Task: estimate the PBEsol at r2SCAN's lattice result for C on N's site in beta-Si3N4 [P63/m] (charge 0, C3h symmetry, atom: the defect's C, with 3 Si as neighbours).
Answer: Einstein wavenumber ν̃_E in the stiffest direction with the remaining atoms held fixed 904 cm-1

Task: estimate the PBEsol result for Rb2SbBr6 [Fm-3m] (r2SCAN structure) (remark: without dispersion, so weakly bound layers or chains may lie too far apart).
Answer: ρ₀λ product (constant mean free path approximation) 65.2 ×10⁻¹⁶ Ω m²

Task: estimate the r2SCAN with semicore states result for an O atom (bonded to 2 Ga and 1 Zn at 1.84 to 1.95 Å) in a-InGaZnO<sub>4</sub> (cooling rate 270 K/ps) (defect-free quenched configuration #3) (remark: such values missed their lab check; a learned potential made the glass).
Answer: oxygen-17 quadrupolar coupling C_Q 4.12 MHz

Q: What does HSE06 give for a Si atom (bonded to 1 N at 1.76 Å and 3 C at 1.87 to 1.91 Å; 0.7 Å into the 4H-SiC from the interface at the Si face (0001) of 4H-SiC) in a stack of nitrided SiO<sub>2</sub> on the 4H-SiC{0001} faces (remark: one small model of the interface)?
A: The Si IAO charge (ground state) is 1.16 e.

Task: estimate the r2SCAN+rVV10 result for GaEt3 adsorbed on Si(100)-(2×1), with one NH2 and one H on each dimer, and every NH2 on the same side of the row (undissociated, 0.85 molecules/nm²).
Answer: surface distortion energy 0.18 eV, adsorbate deformation energy 0.25 eV, interaction term of the adsorption energy, with adsorbate and surface in their deformed geometries -1.53 eV and nonlocal vdW term of the adsorption energy -0.44 eV

Task: estimate the ωB97M-V//ωB97X-D3(BJ) result for the gas-phase dissociation MoCp(CO)(NO)⁺ → MoCp(NO)⁺ + CO (remark: not checked against measurements; the double hybrid and the other functionals disagree; spin-contaminated).
Answer: dissociation energy (T = 0 K) 1.41 eV

Q: What does RPBE on rescaled r2SCAN geometries give for a freestanding (100) thin film (t = 0.62 nm) of Au [Fm-3m, No. 225] (3 monolayers, 300 K, transport along [011]) (remark: not checked against measurements)?
A: The ballistic conductance per unit width G/W is 7.44 G₀/nm, the ballistic Landauer conductance per cross-sectional area G/A is 0.915 ×10¹⁵ S/m², the bulk-normalized ballistic conductance per area is 1.05 and the σ/σ<sub>bulk</sub> in the constant relaxation time approximation with τ = τ<sub>bulk</sub> is 1.08.

Q: What does HSE06 give for a B substitutional on C neighboring a B substitutional on C in 4H-SiC (lowest-energy configuration for each charge state) (remark: not checked against measurements)?
A: The algebraically smallest eigenvalue of P<sub>ij</sub>, the elastic dipole tensor, in the +1 charge state with E<sub>F</sub> at the valence-band edge (positive if the crystal expands) is -2.0 eV, the median eigenvalue of P<sub>ij</sub> for q = +1 and E<sub>F</sub> = E<sub>v</sub> (positive = lattice expansion) is 16.7 eV and the P<sub>1</sub> in the +1 charge state for E<sub>F</sub> = E<sub>v</sub> (elastic dipole principal values ordered P<sub>1</sub> ≥ P<sub>2</sub> ≥ P<sub>3</sub>, positive for dilatation of the crystal) is 22.1 eV.

Task: estimate the transition-state theory on r2SCAN+rVV10 result for the reaction O-[C5H13O2Si]* + HfCl4 → O-HfCl3* + [C5H13O2Si]Cl at a full inhibitor layer of trimethoxy(propyl)silane (bound by Si(nPr)(OMe)3 + H* → SiC5H13O2* + CH4O; 1.6 per nm²) on amorphous Ta2O5 with 4.7 OH per nm² (1.27 nm² cell, gas at 10 Pa) (remark: not checked against measurements; one patch of a glass that a learned potential made; the slab has a lower form; with estimated vibrations).
Answer: log₁₀ of the net reaction rate per surface site (s⁻¹) at 150 °C, side reactions ignored -9.1, log₁₀ of the net reaction rate per surface site (s⁻¹) at 250 °C, side reactions ignored -4.9 and log₁₀ of the net reaction rate per surface site (s⁻¹) at 350 °C, side reactions ignored -3.3

Q: What does r2SCAN+rVV10 give for a shorted capacitor of wurtzite ZnO (0001) between N-ended TaN(111) electrodes (8 cation planes thick, rock-salt TaN strained to fit the film, abrupt single-domain model, at the interface that the polarization points toward) (remark: not checked against measurements; an electrode reconstructed)?
A: The interfacial Zn–N contact density (Zn in the film, N in the electrode) is 11.1 per nm², the shortest contact distance between film Zn and electrode N atoms is 2.00 angstrom and the average length of interfacial contacts between Zn atoms of the film and N atoms of the electrode is 2.00 angstrom.

Task: estimate the PBEsol ΔSCF on r2SCAN+rVV10 geometries result for a surface O atom (bonded to 4 Zn; 1.7 Å below the adsorbate-free surface's top heavy atom) beside reacted HCOOH (split into CHO2 (on Zn) and H (on O)) on fluorinated wurtzite ZnO(10-10), with 11.9 F per nm² (coverage 0.75 per nm²) (remark: its lab check passed, but had no case like this; the surface is metastable, as it has a lower form; other products may be lower).
Answer: O 1s binding energy (referenced to the vacuum level of the adsorbate-free surface, calibrated to one measured line) 537.22 eV and XPS chemical shift of O 1s from the substrate component 0.03 eV

Task: estimate the HISS result for C_O near the a-SiO<sub>2</sub>/a-InGaZnO<sub>4</sub> interface (model 2) (depth in a-InGaZnO<sub>4</sub> = 2.0 Å, relative to interface 1) (remark: one site in one model; the glass itself may hold the carrier; includes a wider rearrangement of the stack; an unsure charge correction; the same calculation in HSE06 missed its lab check).
Answer: ε(+4/+1) − E<sub>VBM</sub>, a-InGaZnO<sub>4</sub> 3.33 eV